Simulation summary

[DFT (PBE)] CoFeGa₂ in P4/mmm, -3.6% uniaxial strain along [110]: density of states within about 0.2 eV of the Fermi level = 0.739 states/eV per atom, mean Fermi velocity = 2.652 10⁵ m/s, spin polarisation near the Fermi level = -55.74 %, largest spin moment on one atom = 0.601 μB
[DFT-LDA] Hf₂N₅Nb₃ in P-6m2: density of states within about 0.2 eV of the Fermi level = 0.344 states/eV per atom